| compound | space group | functional | result | measured |
|---|---|---|---|---|
| PbSnS3 | Pnma | r²SCAN | density 5.75 g/cc; cohesive energy (E_coh) 3.56 eV/atom | density 5.96 g/cm³ (orthorhombic) |
| Sc2NiAs | P21/m, #11 | r²SCAN | net magnetization 0.10 μB/atom | - |
| ZrPtC | F-43m | r²SCAN | net magnetization 0.00 μB/atom | - |
| LiAlO2 | P41212 | AFQMC on cohesion (against r²SCAN) | ΔE_coh (AFQMC − DFT) 0.02 eV/atom | - |
| RbTlTe | P31m, #157 | r²SCAN+rVV10 | density 5.96 g/cc; E_hull (compound itself excluded from the hull) 13 meV per atom; cohesive energy (E_coh) 2.68 eV/atom | - |
| RbMnCl3 (rubidium manganese trichloride) | P63/mmc, #194 | r²SCAN+U | density 3.01 g/cc; E_hull (compound itself excluded from the hull) -6 meV per atom | RbMnCl3 (hexagonal, hexagonal BaTiO3 type, P63/mmc): density 3.09 g/cm³ (pycnometry) |
| Li4CaS3 | P-43m | HSE | calculated bandgap energy 2.14 eV | - |
| KCoS2 | C2/c, #15 | r²SCAN | density 2.81 g/cc; E_hull (compound itself excluded from the hull) 26 meV per atom; cohesive energy (E_coh) 3.69 eV/atom | - |